Calculated properties

Calculations on Mg2Pd5Tl [Pbam] with DFT (r2SCAN) yield a computed bandgap energy of 0.00 eV. Calculations on NbCa₃₅N₁₂Te₁₈ [P1] with r²SCAN+rVV10 yield a density of 4.09 g cm⁻³, a formation energy with respect to competing phases of 54 meV atom⁻¹ and a cohesive energy per atom of 4.36 eV atom⁻¹.